First-principles data

* methyl-functionalized amorphous SiO2 (model of SiOCH) with 2.8 Si-CH3/nm² and 1.4 OH/nm², reaction C2H3O2* + H2 → AcOH + H* at a full inhibitor layer of acetic acid (bound by AcOH + OH* → C2H3O2* + H2O; 0.7 per nm²), 1.45 nm² cell: r²SCAN+rVV10 (remark: one patch of a glass that a learned potential made; the slab may have a lower form) H-O distance at the transition state (a bond that the reaction forms) 1.17 Å, H-Si distance at the transition state (a bond that the reaction forms) 1.64 Å, H-H distance at the transition state (a bond that the reaction breaks) 1.05 Å, O-Si distance at the transition state (a bond that the reaction breaks) 1.80 Å, lower bound on the transition state's imaginary frequency 586 cm-1, zero-point correction to the transition-state energy (relative to the separated reactants) 0.16 eV
* amorphous Al2O3 with 7.2×10¹⁴ OH/cm², reaction C4H10O3P* + H2 → BuPO3H2 + H* at a full inhibitor layer of butylphosphonic acid (bound by BuPO3H2 + OH* → PC4H10O3* + H2O; 5.4 per nm²), 1.11 nm² cell: r²SCAN+rVV10 (remark: one patch of a glass that a learned potential made; the reference surface relaxed to a lower form; the slab has a lower form) H-O distance at the transition state (a bond that the reaction forms) 1.18 Å, H-Al distance at the transition state (a bond that the reaction forms) 1.69 Å, H-H distance at the transition state (a bond that the reaction breaks) 1.05 Å, O-Al distance at the transition state (a bond that the reaction breaks, shorter of two) 1.79 Å, O-Al distance at the transition state (a bond that the reaction breaks, longer of two) 2.17 Å, lower bound on the transition state's imaginary frequency 659 cm-1